Cs2CuTe2 [C2/m, monoclinic], lattice parameters set to Cs2PdTe2 values by HSE06 → density of electronic states g(E) within roughly 0.2 eV on either side of the Fermi level 0.284 states/eV per atom
Co2NiIrAl4 [Pmm2, orthorhombic] by r2SCAN → density of electronic states g(E) within roughly 0.2 eV on either side of the Fermi level 0.281 states/eV per atom, DOS spin polarization near EF 37.96 %, highest spin moment of any atom 0.927 μB
TiGa7 [Fm-3m, cubic], +1% (001) biaxial strain by MS-B86bl → density of electronic states g(E) within roughly 0.2 eV on either side of the Fermi level 0.522 states/eV per atom
Ta2NbMo3 [R-3m] by r2SCAN → density of electronic states g(E) within roughly 0.2 eV on either side of the Fermi level 0.636 states/eV per atom, GH 73.46 GPa, polycrystalline Young's modulus (Hill) 199.2 GPa, elastic stiffness constant C11 341.1 GPa, elastic stiffness constant C12 193.5 GPa, elastic stiffness constant C13 167.7 GPa
FeTeSe [P2/m] by PBEsol → density of electronic states g(E) within roughly 0.2 eV on either side of the Fermi level 0.239 states/eV per atom
Pb5Bi2O2 [P4/mmm] by LDA → density of electronic states g(E) within roughly 0.2 eV on either side of the Fermi level 0.096 states/eV per atom
Ti3Co3Al2 [R32, rhombohedral], lattice parameters set to Mo3Co3Al2 values by PBEsol → density of electronic states g(E) within roughly 0.2 eV on either side of the Fermi level 0.951 states/eV per atom
ZrRh4Ga3 [R-3m, rhombohedral], +2% (0001) biaxial strain by LDA → density of electronic states g(E) within roughly 0.2 eV on either side of the Fermi level 0.620 states/eV per atom
Y2Ir2Co [Immm, orthorhombic], at a pressure of 15 GPa by TPSS → density of electronic states g(E) within roughly 0.2 eV on either side of the Fermi level 0.900 states/eV per atom, DOS spin polarization near EF -34.75 %, highest spin moment of any atom 1.134 μB
HfTaSe4 [P-3m1, trigonal], +0.5% (0001) biaxial strain by LDA → density of electronic states g(E) within roughly 0.2 eV on either side of the Fermi level 0.430 states/eV per atom
Sr4Zn3Ga [Pmm2, orthorhombic] by HSE06 → density of electronic states g(E) within roughly 0.2 eV on either side of the Fermi level 0.638 states/eV per atom, GH 13.59 GPa, polycrystalline Young's modulus (Hill) 34.59 GPa, Poisson's ratio νH in the Hill approximation 0.273, longitudinal wave velocity of the polycrystalline aggregate 3.321 km s⁻¹, S-wave velocity of the polycrystalline material 1.857 km s⁻¹
FeCoNi3 [Imm2, orthorhombic] by HSE03 → density of electronic states g(E) within roughly 0.2 eV on either side of the Fermi level 0.383 states/eV per atom, DOS spin polarization near EF -43.69 %, highest spin moment of any atom 3.255 μB
FePd5 [P4/mmm] by r2SCAN → density of electronic states g(E) within roughly 0.2 eV on either side of the Fermi level 1.010 states/eV per atom, DOS spin polarization near EF -50.29 %, highest spin moment of any atom 3.370 μB
CdPd2Ag [Fm-3m, cubic] by AM05 → density of electronic states g(E) within roughly 0.2 eV on either side of the Fermi level 0.246 states/eV per atom, average electron speed at the Fermi level 8.390 10⁵ m/s
A15 V3Au, ε_[001] = +0.5%, uniaxial by r2SCAN → density of electronic states g(E) within roughly 0.2 eV on either side of the Fermi level 1.597 states/eV per atom, strain energy 0.329 meV per atom, σ (uniaxial, tension positive) 1.668 GPa
MnFe5Tl4 [P4/mmm, tetragonal] by optB86b-vdW+SOC → density of electronic states g(E) within roughly 0.2 eV on either side of the Fermi level 1.048 states/eV per atom, highest spin moment of any atom 2.415 μB, maximum magnitude of the site-projected orbital moment 0.126 μB
Ga4PBi3 [R3m, rhombohedral], lattice parameters set to Ga4AsBi3 values by r2SCAN → density of electronic states g(E) within roughly 0.2 eV on either side of the Fermi level 0.093 states/eV per atom
WVPd4 [P4/mmm, tetragonal] by WC → density of electronic states g(E) within roughly 0.2 eV on either side of the Fermi level 0.914 states/eV per atom
Y4Sb3S [Pmm2, orthorhombic], lattice parameters set to Y4Sb3Se values by r2SCAN → density of electronic states g(E) within roughly 0.2 eV on either side of the Fermi level 0.344 states/eV per atom
CaAu4Sn [F-43m, cubic] by r2SCAN → density of electronic states g(E) within roughly 0.2 eV on either side of the Fermi level 0.209 states/eV per atom
Ba2SrScO6 [Fm-3m, cubic], at a pressure of 8 GPa by OFR2 → density of electronic states g(E) within roughly 0.2 eV on either side of the Fermi level 1.317 states/eV per atom
InGa2Se4 [P-42m, tetragonal], +2.4% (100) biaxial strain by BEEF-vdW → density of electronic states g(E) within roughly 0.2 eV on either side of the Fermi level 0.348 states/eV per atom, strain energy 0.683 meV per atom, average in-plane stress (σxx + σyy)/2 (tensile > 0) 0.124 GPa
ZrIr6Al [P4/mmm, tetragonal], ε_[001] = -1%, uniaxial by HSE06 → density of electronic states g(E) within roughly 0.2 eV on either side of the Fermi level 0.576 states/eV per atom, strain energy 1.062 meV per atom, σ (uniaxial, tension positive) -2.349 GPa
Nb3Mo2Cu2 [R3m, rhombohedral], at a pressure of 4.5 GPa by AM05 (remark: doubtful: the average over energy may be far from the value at the Fermi level itself, and can even change the other way) → density of electronic states g(E) within roughly 0.2 eV on either side of the Fermi level 1.101 states/eV per atom